NaCaLuH₆ (P-6, No. 174) / PBEsol / Debye temperature (elastic): 455.9 K
MgPbSnTe₃ (P3m1, No. 156), +1.5% [0001] uniaxial strain / PBEsol / volume per atom: 30 Å^3/atom
PtNi₄Al₅ (P4/m, No. 83), biaxial ε∥ = -2%, (001) plane / r²SCAN / mean density of states in a window of roughly ±0.2 eV centred on EF: 0.393 states/eV per atom / E_strained − E_unstrained: 4.211 meV atom⁻¹ / mean in-plane stress (negative in compression): -2.326 GPa
La₂Nb₂O₇ (C2/m, No. 12) / MACE-MPA-0 (machine-learned potential) / lowest ω_opt(Γ) (< 0 if imaginary): 65.68 cm⁻¹
BiSb₃P₄Te₄ (P1, No. 1) / rVV10 / volume per atom: 32 Å^3/atom
Cs₄TiO₄ (C2/m, No. 12) / LDA / calculated lowest direct bandgap: 0.640 eV
YZnAl (P6₃/mmc, No. 194) / r²SCAN / mean density of states in a window of roughly ±0.4 eV centred on EF: 0.524 states/eV per atom
C₃H₇PO₂ (P-1, No. 2), P = 3 GPa / MACE-MPA-0+D3(BJ) (machine-learned potential) / volume per atom: 9 Å^3/atom
RaN2 (C2/c) / r²SCAN / calculated VBM–CBM gap: 0.0 eV
Nb₈Ti (I4/mmm, No. 139), biaxial ε∥ = -2.4%, (100) plane / PET-OMat-S (machine-learned potential) / volume per atom: 18 Å^3/atom
Au₃TaTe₄ (P-42m, No. 111) / r²SCAN / calculated density: 9.223 g/cm3 / average nearest-neighbour interatomic distance: 2.718 angstrom / lattice parameter a: 6.165 angstrom / c: 6.075 angstrom / ⟨d⟩ from the Ta site to its 4 NNs: 2.654 angstrom
Ga2NP (R3m), at 8 GPa / vdW-DF3-opt2 / volume per atom: 15 Å^3/atom
AuCu3-type PuAl₃, biaxial ε∥ = +1.5%, (001) plane / LDA / net magnetization: 0.0 μB per atom
Mg2SeS (P-4m2) / r²SCAN (remark: doubtful) / mh* (harmonic average over directions): 0.675 m_0
GeSb2Te4 (R-3m), +1.5% biaxial strain in the (0001) plane / PBEsol / volume per atom: 29 Å^3/atom
In₄AlN₃Sb₂ (Cm, No. 8) / HISS / mean density of states in a window of roughly ±0.2 eV centred on EF: 0.111 states/eV per atom
skippenite (Bi₂Se₂Te), +2.4% [0001] uniaxial strain / rev-vdW-DF2 / strong-absorption onset (α = 10 μm⁻¹): 1.173 eV / reflectivity R(λ = 589 nm): 65.72 % / real refractive index (589 nm): 5.410 / imaginary refractive index (589 nm): 4.695 / real refractive index (193 nm): 1.104 / imaginary refractive index (193 nm): 1.117
GaB₄As₃PSb (P1, No. 1), biaxial ε∥ = -1%, (100) plane / r²SCAN / mh* (harmonic average over directions): 0.217 m_0 / E_strained − E_unstrained: 2.912 meV atom⁻¹ / mean in-plane stress (negative in compression): -2.978 GPa
NiAs-type VS / LDA / enthalpy of formation: -1.2 eV atom⁻¹; vs measured: formation enthalpy -188 kJ/mol (B8, 298 K)
double perovskite Sr₂AlTaO₆, biaxial ε∥ = +0.5%, (110) plane / r²SCAN / calculated density: 6.674 g/cm3 / average nearest-neighbour interatomic distance: 2.091 angstrom / shortest Al nearest-neighbour distance: 1.915 angstrom / distance from Al to its farthest first-shell neighbor: 1.926 angstrom / out-of-plane strain normal to (110): -0.294 %
TiCuAl2 (P4/mmm) / MACE-MPA-0 (machine-learned potential) (remark: doubtful: it relaxed to a cell whose proportions differ from the given one's by over 8%) / enthalpy of formation: -0.3 eV atom⁻¹
HgTl₂PbBr₄ (C2/m, No. 12) / SevenNet-l3i5 (machine-learned potential) (remark: doubtful: it relaxed to a cell whose proportions differ from the given one's by over 8%) / enthalpy of formation: -0.8 eV atom⁻¹
CrCo₇ (P4/mmm, No. 123), biaxial ε∥ = +3%, (001) plane / TASK / mean density of states in a window of roughly ±0.2 eV centred on EF: 1.035 states/eV per atom / electron spin polarization in an energy window around EF: -35.92 % / maximum site-projected spin moment: 2.798 μ_B
BaMg₂Si₂O₇ (C2/c, No. 15), +2% [100] uniaxial strain / PBEsol / CBM effective mass: 0.42 m_0
6H-ZnS (P6₃mc, No. 186), biaxial ε∥ = -2%, (10-10) plane / r²SCAN / calculated lowest direct bandgap: 2.793 eV; vs measured: unstrained ZnS (6H, P63mc): band gap 3.84 eV
C₆N₆O₃ (P2₁, No. 4), biaxial ε∥ = +0.75%, (001) plane / r2SCAN+D3(BJ) (remark: doubtful: the cell may not be fully relaxed) / out-of-plane strain normal to (001): -0.801 %
In₄Ga₂P₅As (P3m1, No. 156) / r²SCAN / volume per atom: 24 Å^3/atom
Zr6ZnSb2 (P-62m), at 1 GPa / PBEsol / mean density of states in a window of roughly ±0.2 eV centred on EF: 0.636 states/eV per atom
Au₃Ag₄ (I4/mmm, No. 139) / PET-OMat-S (machine-learned potential) / enthalpy of formation: 0.0 eV atom⁻¹
CoNiFeCu (Pmm2, No. 25) / r²SCAN / mean density of states in a window of roughly ±0.2 eV centred on EF: 0.657 states/eV per atom / electron spin polarization in an energy window around EF: -53.31 % / maximum site-projected spin moment: 2.885 μ_B
Ti₆CuGa₂ (P-62m, No. 189) / MACE-MPA-0 (machine-learned potential) / enthalpy of formation: -0.2 eV atom⁻¹
LuPd₃Au (P-1, No. 2) / vdW-DF-cx (remark: doubtful: it includes the strain energy of another functional's geometry) / relative energy vs. Cm ordering: 10.75 meV atom⁻¹